Calculated properties

[r²SCAN-D4/SMD//B3LYP-D4] Ge(OH)3-NH2 + OH⁻ reaction in water (Ge–N cleavage, cluster model of an oxidized Ge nitride surface), associative pathway, 3 additional explicit waters, etchant concentration 1 mol/L (remark: this method missed its lab check): Gibbs energy of the reactant complex relative to the separated reactants (25 °C) = -10.0 kJ/mol, Gibbs energy of the first transition state relative to the separated reactants (Ge-O forms and H transfer, 25 °C) = 17.6 kJ/mol, Gibbs energy of the first intermediate relative to the separated reactants (adduct, 25 °C) = -12.3 kJ/mol, Gibbs energy of the second transition state relative to the separated reactants (H transfer, 25 °C) = -1.4 kJ/mol, Gibbs energy of the second intermediate relative to the separated reactants (adduct, 25 °C) = -15.8 kJ/mol, Gibbs energy of the third transition state relative to the separated reactants (H transfer, 25 °C) = -17.3 kJ/mol
[ωB97M-V/SMD//B3LYP-D4] aqueous cleavage of the Ga-O bond of Ga(OH)2(H2O)-OSi(OH)3 (a cluster model of a silicate of Ga) by water, hydrolysis in pure water, 3 additional explicit water molecules (remark: this method missed its lab check; includes the metal's uptake of water; the metal may hold too few waters; forms with a further bridge, which can be much lower, were left out): Gibbs energy of the reactant complex relative to the separated reactants (25 °C) = -16.1 kJ/mol, Gibbs energy of the product complex relative to the separated reactants (25 °C) = 4.2 kJ/mol
[ωB97M-V/C-PCM//B3LYP-D4] the aqueous cleavage of the In-Sb bond of InCl2(H2O)-SbH2 (a cluster model of InSb) by HF, 3 further explicit waters, etchant at 1 mol/L, a path on which the metal first binds the new group (remark: this method missed its lab check; includes the metal's uptake of water; the metal may hold too few waters): Gibbs energy of the reactant complex relative to the separated reactants (25 °C) = 15.1 kJ/mol, Gibbs energy of the first transition state relative to the separated reactants (In-F forms, 25 °C) = 29.5 kJ/mol, Gibbs energy of the first intermediate relative to the separated reactants (with the bond whole and a new group other than water on the metal, 25 °C) = 16.4 kJ/mol, Gibbs energy of the second transition state relative to the separated reactants (H transfer, 25 °C) = 121.9 kJ/mol, Gibbs energy of the second intermediate relative to the separated reactants (with the bond whole and a new group other than water on the metal, 25 °C) = 41.9 kJ/mol, Gibbs energy of the product complex relative to the separated reactants (25 °C) = 28.6 kJ/mol
[ωB97M-V/C-PCM//B3LYP-D4] the aqueous cleavage of the Si-O bond of Si(OH)2-O in the ring Si(OH)2O(Si(OH)2O)2 (a cluster model of strained SiO2) by F⁻, 3 further explicit waters, etchant at 1 mol/L, associative path (remark: this method missed its lab check): Gibbs energy of the reactant complex relative to the separated reactants (25 °C) = -20.1 kJ/mol, Gibbs energy of the first transition state relative to the separated reactants (Si-F forms, 25 °C) = 16.2 kJ/mol, Gibbs energy of the intermediate relative to the separated reactants (adduct, 25 °C) = -5.1 kJ/mol, Gibbs energy of the second transition state relative to the separated reactants (Si-O breaks, 25 °C) = 28.5 kJ/mol, Gibbs energy of the product complex relative to the separated reactants (25 °C) = 4.5 kJ/mol
[LC-ωPBE-D3(BJ)/SMD//B3LYP-D4] Al–O bond cleavage by H3PO4 in the aluminum silicate cluster model Al(OH)2(H2O)-OSi(OH)3 in aqueous solution, 3 additional explicit waters, etchant concentration 1 mol/L, via initial coordination of the entering group to the metal (remark: this method missed its lab check; includes the metal's uptake of water; the metal may hold too few waters; forms with a further bridge, which can be much lower, were left out): Gibbs energy of the reactant complex relative to the separated reactants (25 °C) = -13.4 kJ/mol, Gibbs energy of the first transition state relative to the separated reactants (Al-O forms, 25 °C) = 5.7 kJ/mol, Gibbs energy of the first intermediate relative to the separated reactants (with the bond whole and a new group other than water on the metal, 25 °C) = -3.7 kJ/mol, Gibbs energy of the second transition state relative to the separated reactants (2 H transfers, 25 °C) = -2.4 kJ/mol, Gibbs energy of the second intermediate relative to the separated reactants (with the bond whole and a new group other than water on the metal, 25 °C) = -40.4 kJ/mol, Gibbs energy of the third transition state relative to the separated reactants (2 H transfers, 25 °C) = -4.6 kJ/mol
[r²SCAN-D4/SMD//B3LYP-D4] aqueous cleavage of the Si-O bond of SiF-O at a corner of the cage Si4O6, whose other corners bear H (a cluster model of SiO2) by HF2⁻, associative pathway, 3 additional explicit waters, etchant concentration 1 mol/L (remark: this method missed its lab check): Gibbs energy of the reactant complex relative to the separated reactants (25 °C) = 27.4 kJ/mol, Gibbs energy of the first transition state relative to the separated reactants (Si-F forms, 25 °C) = 30.2 kJ/mol, Gibbs energy of the first intermediate relative to the separated reactants (adduct, 25 °C) = -14.8 kJ/mol, Gibbs energy of the second transition state relative to the separated reactants (Si-F forms and H transfer, 25 °C) = -5.4 kJ/mol, Gibbs energy of the second intermediate relative to the separated reactants (adduct, 25 °C) = -42.8 kJ/mol, Gibbs energy of the product complex relative to the separated reactants (25 °C) = -95.6 kJ/mol
[ωB97M-V/SMD//B3LYP-D4] the aqueous cleavage of the Ga-O bond of Ga(OH)F(H2O)-OGa(OH)2(H2O) (a cluster model of Ga2O3) by H3PO4, 3 further explicit waters, etchant at 1 mol/L, a path on which the metal first binds the new group (remark: this method missed its lab check; includes the metal's uptake of water; the metal may hold too few waters; forms with a further bridge, which can be much lower, were left out): Gibbs energy of the reactant complex relative to the separated reactants (25 °C) = 2.6 kJ/mol, Gibbs energy of the first transition state relative to the separated reactants (Ga-O forms and H transfer, 25 °C) = 11.7 kJ/mol, Gibbs energy of the intermediate relative to the separated reactants (with the bond whole and a new group other than water on the metal, 25 °C) = -49.4 kJ/mol, Gibbs energy of the second transition state relative to the separated reactants (Ga-O breaks, 25 °C) = 1.3 kJ/mol, Gibbs energy of the product complex relative to the separated reactants (25 °C) = -8.0 kJ/mol
[ωB97M-V/C-PCM//B3LYP-D4] Si–N bond cleavage by HF together with H3O⁺ in the silicon nitride cluster model Si(NH2)3-N(SiH3)2 in aqueous solution, reactants plus 3 explicit H2O, preformed etchant complex conc. 1 M, associative mechanism (remark: this method missed its lab check): Gibbs energy of the reactant complex relative to the separated reactants (25 °C) = -25.5 kJ/mol, Gibbs energy of the first transition state relative to the separated reactants (Si-O forms, 25 °C) = -24.9 kJ/mol, Gibbs energy of the first intermediate relative to the separated reactants (adduct, 25 °C) = -39.9 kJ/mol, Gibbs energy of the second intermediate relative to the separated reactants (adduct, 25 °C) = -92.4 kJ/mol, Gibbs energy of the third intermediate relative to the separated reactants (adduct, 25 °C) = -86.0 kJ/mol, Gibbs energy of the fourth transition state relative to the separated reactants (Si-F forms, 25 °C) = -60.0 kJ/mol
[r²SCAN-D4/SMD//B3LYP-D4] aqueous cleavage of the Si-O bond of SiF3-OSi(CH3)3 (a cluster model of a silylated oxide or low-k film) by H3PO4, associative pathway, 3 additional explicit waters, etchant concentration 1 mol/L (remark: this method missed its lab check): Gibbs energy of the reactant complex relative to the separated reactants (25 °C) = 28.7 kJ/mol, Gibbs energy of the first transition state relative to the separated reactants (Si-O forms, 25 °C) = 33.0 kJ/mol, Gibbs energy of the first intermediate relative to the separated reactants (adduct, 25 °C) = 16.2 kJ/mol, Gibbs energy of the second transition state relative to the separated reactants (Si-O forms, 25 °C) = 32.9 kJ/mol, Gibbs energy of the second intermediate relative to the separated reactants (adduct, 25 °C) = 22.2 kJ/mol, Gibbs energy of the third intermediate relative to the separated reactants (adduct, 25 °C) = 22.0 kJ/mol
[LC-ωPBE-D3(BJ)/SMD//B3LYP-D4] HF-induced Si–Si bond scission in the silicon model cluster Si(SiH3)2(OH)–SiH3 in the aqueous phase, associative pathway, 2 additional explicit waters, etchant concentration 1 mol/L (remark: this method missed its lab check): Gibbs energy of the reactant complex relative to the separated reactants (25 °C) = 22.4 kJ/mol, Gibbs energy of the first transition state relative to the separated reactants (Si-F forms and 2 H transfers, 25 °C) = 76.9 kJ/mol, Gibbs energy of the intermediate relative to the separated reactants (adduct, 25 °C) = 76.0 kJ/mol, Gibbs energy of the second transition state relative to the separated reactants (Si-Si breaks and 2 H transfers, 25 °C) = 124.7 kJ/mol, Gibbs energy of the product complex relative to the separated reactants (25 °C) = -71.0 kJ/mol
[r²SCAN-D4/SMD//B3LYP-D4] aqueous hydrolysis of the Si-N bond of Si(OH)3-NHSiH3 (Si3N4 cluster model) assisted by F⁻, microsolvated by 3 additional H2O, c(etchant) = 1 mol/L, direct path without an adduct (remark: this method missed its lab check): Gibbs energy of the reactant complex relative to the separated reactants (25 °C) = 2.2 kJ/mol, Gibbs energy of the transition state relative to the separated reactants (Si-O forms, Si-N breaks and H transfer, 25 °C) = 67.1 kJ/mol, Gibbs energy of the product complex relative to the separated reactants (25 °C) = -27.7 kJ/mol
[ωB97M-V/C-PCM//B3LYP-D4] the aqueous cleavage of the Si-Si bond of SiF2-Si on an edge of a ten-atom cage cut from silicon and capped with H, as on a (100) face (a cluster model of silicon) by HF, 3 further explicit waters, etchant at 1 mol/L, associative path (remark: this method missed its lab check): Gibbs energy of the reactant complex relative to the separated reactants (25 °C) = 38.4 kJ/mol, Gibbs energy of the intermediate relative to the separated reactants (adduct, 25 °C) = 33.8 kJ/mol, Gibbs energy of the second transition state relative to the separated reactants (Si-Si breaks and 2 H transfers, 25 °C) = 73.7 kJ/mol, Gibbs energy of the product complex relative to the separated reactants (25 °C) = -63.8 kJ/mol